compound	symmetry	method	total (electronic + ionic) dielectric constant
hexagonal Er3CuSnS7	P6_3	r2SCAN	15.6
orthorhombic NbVO4	Cmm2	r²SCAN+U and HSE06	37.1